Within SevenNet-0 (machine-learned potential), Cs2RhBr5 (P4/mmm) is found to have an energy of formation of -1.26 eV/atom. tetragonal mercuric tungstate (I4_1/a) was studied in GGA-PBEsol, where its energy of formation equals -1.52 eV/atom. In experiments on HgWO4 (C2/c), the formation enthalpy is -937 kJ/mol (298 K). Within BEEF-vdW, hexagonal HoSH (P-6m2) is found to have an energy of formation of -1.33 eV/atom. monoclinic La4Y2Si3Se3 (C2/m) was studied in GGA-PBEsol, where its energy of formation equals -1.32 eV/atom. Within LDA, trigonal W2CrSe4Te2 (P3m1) (remark: doubtful: it includes the strain energy of another functional's geometry) is found to have an energy of formation of -0.33 eV/atom. orthorhombic LiH2OCl (Pmma) was studied in r²SCAN, where its energy of formation equals -1.48 eV/atom. Experiment gives LiH2OCl (phase not stated) a formation enthalpy of -170.31 kcal/mol (298 K). trigonal BaPb2 intermetallic (P-3m1) was studied in r²SCAN, where its energy of formation equals -0.66 eV/atom. trigonal MgAs2O6 (P-31m) was studied in r²SCAN, where its energy of formation equals -1.82 eV/atom. Within r²SCAN, Tl2VSCl5 (I4mm) is found to have an energy of formation of -1.17 eV/atom. Within r2SCAN+D3(BJ), trigonal Al2H2FBr3 (P3m1) is found to have an energy of formation of -0.82 eV/atom. monoclinic ordered Mg0.5Cd0.5S0.5Te0.25Se0.25 (Pm) was studied in r²SCAN, where its energy of formation equals -1.07 eV/atom. Within GGA-PBEsol, Ag2InCl5 (Cmcm) is found to have an energy of formation of -0.77 eV/atom.